Crystal	Symmetry	Functional	Result
BaP4Te2	No. 62	r²SCAN+rVV10	average Bader charge of Ba 1.43 e; average Bader charge of P -0.14 e; average Bader charge of Te -0.44 e
ZnAu2(SO4)4	No. 43	DFT (r2SCAN)	effective mass of electrons along the crystallographic a axis 4.7 m0; me*[001] 17 m0
AgAuF2	No. 166	DFT (r2SCAN)	average Bader charge of Ag 0.77 e; average Bader charge of Au 0.56 e; average Bader charge of F -0.66 e
TiIrP	No. 62	DFT (r2SCAN)	bulk modulus K 245 GPa